DFT results

crystal, space group, case, functional, result
Pd2PtAu7Ag, Cm, -, PET-OMat-S (machine-learned potential), Hill shear modulus 27.83 GPa; Young's modulus (Voigt–Reuss–Hill average) 78.47 GPa; highest Gamma-point phonon wavenumber of the calculated cell 155.9 cm-1; mixing enthalpy with respect to C2/m Pd₂Au₈Ag and C2/m Pd₂Pt₈Ag 9.375 meV atom⁻¹; ν (Hill average) 0.410; vL (polycrystal) 3.301 km s⁻¹
SbSc₅Se₅ (100), "C2/m, monoclinic", 17.3 Å slab, r2SCAN+SOC, DOS near EF (about ±0.2 eV) 0.407 states/eV per atom